Simulation summary

Task: estimate the HSE result for Co on the Al site (Co$_{Al}$) in wurtzite AlN (space group #186) (charge 0, spin 2, about Cs symmetry, nucleus: Co with 4 N at 1.93 to 1.96 Å, part of the defect and with the most spin) (remark: transition-metal guests' couplings missed their lab check; the orbital term is left out, and may be large).
Answer: ⁵⁹Co isotropic hyperfine parameter a -129 MHz and anisotropic ⁵⁹Co hyperfine parameter b (A∥ = a + 2b) 44.3 MHz